CsCl-type CoSi (space group Pm-3m) (+2.4% biaxial strain in the (111) plane) was studied in PET-OMat-S (machine-learned potential), where its V/N equals 11.1 Å^3/atom.
Within MACE-MPA-0 (machine-learned potential), a 2D sheet of AlSe is found to have a heat of formation of -0.72 eV atom⁻¹.